{"compound": "stibnite antimony trisulfide", "space_group": "Pnma", "system": "+2% strain along the [001] axis, no transverse cell relaxation", "observed": "unstrained Sb2S3 (Pnma): smallest direct gap 1.72 eV (single crystal, optical absorption)", "method": "PBEsol+D3(BJ)", "computed lowest direct band-gap energy E_dir [eV]": 1.311}
{"compound": "monoclinic AlScN2", "space_group": "C2/m", "system": "(100) plane strained biaxially by +1.5%", "method": "RS-DDH", "computed lowest direct band-gap energy E_dir [eV]": 2.377}